DFT results

Within DFT-r2SCAN, Rb2GeSi3O9 in No. 176 is found to have a formation energy of -2.65 eV per atom.
Within DFT-r2SCAN, PtMgSr2O6 in No. 148 is found to have a formation energy of -2.11 eV per atom.
Within DFT-r2SCAN, hilgardite-1A (Ca2B5O9Cl·H2O) in P1 is found to have a formation energy of -2.58 eV per atom.
Sn2P2S6 in Pc was studied in r2SCAN+rVV10, where its formation energy equals -0.43 eV per atom.
Within DFT-r2SCAN, monoclinic lithium metavanadate in No. 15 is found to have a formation energy of -2.53 eV per atom.
Within DFT-r2SCAN, BaNd2MnS5 in I4/mcm is found to have a formation energy of -2.13 eV per atom.
Within DFT-r2SCAN, RbLi(BH4)2 in Cmc21 is found to have a formation energy of -0.41 eV per atom.
PtMnO4 in No. 65 was studied in r2SCAN+U, where its formation energy equals -1.26 eV per atom.
Within r2SCAN+rVV10, sodium yttrium bromide in No. 14 is found to have a formation energy of -1.93 eV per atom.
MgBF5 in No. 15 was studied in DFT-r2SCAN, where its formation energy equals -3.39 eV per atom.
Within r2SCAN+rVV10, Zn2P2Se6 in R-3 is found to have a formation energy of -0.38 eV per atom.
La2TeI2 in R-3m was studied in r2SCAN+rVV10, where its formation energy equals -1.73 eV per atom.
Within r2SCAN+U, VMn2F6 in No. 136 is found to have a formation energy of -2.97 eV per atom.
Within r2SCAN+rVV10, Tl2PbSe2O8 in No. 166 is found to have a formation energy of -1.02 eV per atom.
Ba3Zr2MoO9 in C2/m was studied in r2SCAN+U, where its formation energy equals -3.34 eV per atom.
InPtSr2O6 in No. 14 was studied in DFT-r2SCAN, where its formation energy equals -1.96 eV per atom.
Within DFT-r2SCAN, YNaGeO4 in No. 62 is found to have a formation energy of -2.69 eV per atom.
Sr2MgF6 in I4/mmm was studied in DFT-r2SCAN, where its formation energy equals -4.04 eV per atom.
Gd7YO12 in I212121 was studied in DFT-r2SCAN, where its formation energy equals -3.74 eV per atom.
Within DFT-r2SCAN, wurtzite-stannite CdLi2GeS4 is found to have a formation energy of -1.00 eV per atom.
MoSnScO6 in No. 102 was studied in r2SCAN+U, where its formation energy equals -2.51 eV per atom.
Within DFT-r2SCAN, stannum indium sulfide in No. 160 is found to have a formation energy of -0.68 eV per atom.
Within DFT-r2SCAN, Ti3Te4 in No. 12 is found to have a formation energy of -0.86 eV per atom.
Within DFT-r2SCAN, Mg2ZnO3 in Cc is found to have a formation energy of -2.43 eV per atom.